* amorphous Si3N4 film surface with NH2 and NH site densities of 4.3 and 4.3 nm⁻², respectively, SnCl4 adsorbed, 1.16 nm² cell: transition-state theory on r2SCAN+rVV10 (remark: not checked against measurements; one patch of a glass that a learned potential made; the slab has a lower form) Arrhenius parameter E_a of molecular desorption at 250 °C 1.49 eV, log10 of the prefactor of molecular desorption in s⁻¹ at 250 °C 17.9, log10 k_des (k_des in s⁻¹) for desorption of the intact molecule at 150 °C 0.1, log10 k_des (k_des in s⁻¹) for desorption of the intact molecule at 250 °C 3.5, log10 k_des (k_des in s⁻¹) for desorption of the intact molecule at 350 °C 5.8, log10 k_des (k_des in s⁻¹) for desorption of the intact molecule at 450 °C 7.5
* clean (110) facet of Mo, Mo(CO)6 adsorbed on a full inhibitor layer of trimethylamine (bound by NMe3 → C3H8N* + ½ H2; 3.3 per nm²), less one molecule per cell,, 1.54 nm² cell: transition-state theory on r2SCAN+rVV10 (remark: not checked against measurements; with estimated vibrations) Arrhenius parameter E_a of molecular desorption at 250 °C 0.78 eV, log10 of the prefactor of molecular desorption in s⁻¹ at 250 °C 20.5, log10 k_des (k_des in s⁻¹) for desorption of the intact molecule at 150 °C 11.2, log10 k_des (k_des in s⁻¹) for desorption of the intact molecule at 250 °C 13.0
* methylated a-SiO2 (SiOCH model) with 2.8 Si-CH3 and 1.4 OH per nm², MoCl5 adsorbed on a full inhibitor layer of bis(dimethylamino)dimethylsilane (bound by SiMe2(NMe2)2 + H* → SiC4H12N* + C2H7N; 0.7 per nm²), 1.45 nm² cell: transition-state theory on rev-vdW-DF2//r2SCAN+rVV10 (remark: not checked against measurements; one patch of a glass that a learned potential made; the adsorbed precursor is ionized, so this holds only at about one per cell; the slab may have a lower form; with estimated vibrations) Arrhenius parameter E_a of molecular desorption at 400 °C 0.60 eV, log10 k_des (k_des in s⁻¹) for desorption of the intact molecule at 250 °C 10.7, log10 k_des (k_des in s⁻¹) for desorption of the intact molecule at 400 °C 12.0, log10 k_des (k_des in s⁻¹) for desorption of the intact molecule at 550 °C 12.8
* a-TiO2 with an OH site density of 4.1 sites/nm², tricarbonyl(trimethylenemethane)ruthenium adsorbed on a full inhibitor layer of acetylacetone (enol) (bound by Hacac + OH* → C5H7O2* + H2O; 2.0 per nm²), 1.46 nm² cell: transition-state theory on r2SCAN+rVV10 (remark: not checked against measurements; one patch of a glass that a learned potential made; with estimated vibrations) Arrhenius parameter E_a of molecular desorption at 250 °C 0.72 eV, log10 of the prefactor of molecular desorption in s⁻¹ at 250 °C 17.6, log10 k_des (k_des in s⁻¹) for desorption of the intact molecule at 150 °C 8.9, log10 k_des (k_des in s⁻¹) for desorption of the intact molecule at 250 °C 10.6, log10 k_des (k_des in s⁻¹) for desorption of the intact molecule at 350 °C 11.7
* amorphous HfO2 with 6.7 OH per nm², 2,2,6,6-tetramethyl-3,5-heptanedione (enol) adsorbed, 2.39 nm² cell: transition-state theory on r2SCAN+rVV10 (remark: not checked against measurements; one patch of a glass that a learned potential made) Arrhenius parameter E_a of molecular desorption at 250 °C 1.64 eV, log10 of the prefactor of molecular desorption in s⁻¹ at 250 °C 18.9, log10 k_des (k_des in s⁻¹) for desorption of the intact molecule at 150 °C -0.6, log10 k_des (k_des in s⁻¹) for desorption of the intact molecule at 250 °C 3.2, log10 k_des (k_des in s⁻¹) for desorption of the intact molecule at 350 °C 5.7, log10 k_des (k_des in s⁻¹) for desorption of the intact molecule at 450 °C 7.5
* bare Ru(0001), NH3 adsorbed on a full inhibitor layer of acetylacetone (enol) (bound by Hacac → C5H7O2* + ½ H2; 2.5 per nm²), 1.57 nm² cell: transition-state theory on r2SCAN+rVV10 (remark: this method missed its lab check on layers' densities and losses) Arrhenius parameter E_a of molecular desorption at 250 °C 0.70 eV, log10 of the prefactor of molecular desorption in s⁻¹ at 250 °C 17.2, log10 k_des (k_des in s⁻¹) for desorption of the intact molecule at 150 °C 8.8, log10 k_des (k_des in s⁻¹) for desorption of the intact molecule at 250 °C 10.4, log10 k_des (k_des in s⁻¹) for desorption of the intact molecule at 350 °C 11.5, log10 k_des (k_des in s⁻¹) for desorption of the intact molecule at 450 °C 12.3
* clean (110) facet of W, trimethylaluminium adsorbed on a full inhibitor layer of acetic acid (bound by AcOH → C2H3O2* + ½ H2; 7.4 per nm²), 1.48 nm² cell: transition-state theory on rev-vdW-DF2//r2SCAN+rVV10 (remark: not checked against measurements; with estimated vibrations) Arrhenius parameter E_a of molecular desorption at 250 °C 1.08 eV, log10 k_des (k_des in s⁻¹) for desorption of the intact molecule at 150 °C 6.4, log10 k_des (k_des in s⁻¹) for desorption of the intact molecule at 250 °C 8.9, log10 k_des (k_des in s⁻¹) for desorption of the intact molecule at 350 °C 10.5
* a-Ta2O5 with an OH site density of 4.7 sites/nm², HfCl4 adsorbed on a full inhibitor layer of trimethoxy(propyl)silane (bound by Si(nPr)(OMe)3 + H* → SiC5H13O2* + CH4O; 1.6 per nm²), less one molecule per cell,, 1.27 nm² cell: transition-state theory on optB88-vdW//r2SCAN+rVV10 (remark: not checked against measurements; one patch of a glass that a learned potential made; the slab has a lower form; with estimated vibrations) Arrhenius parameter E_a of molecular desorption at 250 °C 1.73 eV, log10 k_des (k_des in s⁻¹) for desorption of the intact molecule at 150 °C -1.9, log10 k_des (k_des in s⁻¹) for desorption of the intact molecule at 250 °C 2.1, log10 k_des (k_des in s⁻¹) for desorption of the intact molecule at 350 °C 4.7
* Cu2O(100) with 5.6 bridging OH per nm² (a model of copper's native oxide), ethanol adsorbed, 1.43 nm² cell: transition-state theory on HSE06-D3(BJ)//r2SCAN+rVV10 (remark: not checked against measurements) Arrhenius parameter E_a of molecular desorption at 250 °C 0.64 eV, log10 k_des (k_des in s⁻¹) for desorption of the intact molecule at 150 °C 8.9, log10 k_des (k_des in s⁻¹) for desorption of the intact molecule at 250 °C 10.4, log10 k_des (k_des in s⁻¹) for desorption of the intact molecule at 350 °C 11.4, log10 k_des (k_des in s⁻¹) for desorption of the intact molecule at 450 °C 12.1
* model native oxide of Mo: a-MoO3, 4.1 OH nm⁻², tetrakis(dimethylamido)hafnium adsorbed on a full inhibitor layer of ethanol (bound by EtOH + OH* → C2H5O* + H2O; 3.4 per nm²), less one molecule per cell,, 1.46 nm² cell: transition-state theory on optB88-vdW//r2SCAN+rVV10 (remark: not checked against measurements; a structure isn't fully relaxed; one patch of a glass that a learned potential made; with estimated vibrations) Arrhenius parameter E_a of molecular desorption at 250 °C 2.19 eV, log10 k_des (k_des in s⁻¹) for desorption of the intact molecule at 150 °C -5.7, log10 k_des (k_des in s⁻¹) for desorption of the intact molecule at 250 °C -0.7, log10 k_des (k_des in s⁻¹) for desorption of the intact molecule at 350 °C 2.7
* clean (111) facet of Cu, Hf(NO3)4 adsorbed on a full inhibitor layer of acetylacetone (enol) (bound by Hacac → C5H7O2* + ½ H2; 2.7 per nm²), 1.48 nm² cell: transition-state theory on rev-vdW-DF2//r2SCAN+rVV10 (remark: not checked against measurements; the inhibitors move aside, over an unknown barrier; with estimated vibrations) Arrhenius parameter E_a of molecular desorption at 250 °C 1.13 eV, log10 k_des (k_des in s⁻¹) for desorption of the intact molecule at 150 °C 4.3, log10 k_des (k_des in s⁻¹) for desorption of the intact molecule at 250 °C 6.9, log10 k_des (k_des in s⁻¹) for desorption of the intact molecule at 350 °C 8.6
* a-Al2O3 with an OH site density of 7.2 sites/nm², Mo(CO)6 adsorbed on a full inhibitor layer of benzotriazole (bound by benzotriazole + OH* → C6H4N3* + H2O; 3.6 per nm²), less one molecule per cell,, 1.11 nm² cell: transition-state theory on ωB97M-V//r2SCAN+rVV10 (remark: not checked against measurements; one patch of a glass that a learned potential made; the slab has a lower form; with estimated vibrations) Arrhenius parameter E_a of molecular desorption at 250 °C 0.66 eV, log10 k_des (k_des in s⁻¹) for desorption of the intact molecule at 150 °C 8.6, log10 k_des (k_des in s⁻¹) for desorption of the intact molecule at 250 °C 10.1, log10 k_des (k_des in s⁻¹) for desorption of the intact molecule at 350 °C 11.1